DFT results

Compound; Space group; experiment; Method; Result
LiTaO₃ (lithium tantalate); P4/mbm; LiTaO3 (R3c): smallest direct gap 4.9 eV (298 K); HSE06@PBE; calculated smallest valence-to-conduction band gap at the same k-point 4.532 eV
Cu₃S₂Se; P3m1; -; PBEsol; electronic DOS in a window of about ±0.4 eV centered on the Fermi energy 0.788 states/eV per atom